| crystal | symmetry | theory | electrons per atom (filled shells, Zn 3d) | band centre from the valence band top (filled shells, Zn 3d) [eV] | electrons per atom (filled shells, Mn 3d) | band centre from the valence band top (filled shells, Mn 3d) [eV] | electrons per atom (filled shells, Cr 3d) | band centre from the valence band top (filled shells, Cr 3d) [eV] |
|---|---|---|---|---|---|---|---|---|
| ZnMnCr4Se8 | F-43m | DFT (r2SCAN) | 10 | -7.12 | 5.3 | -3.36 | 4.7 | -2.34 |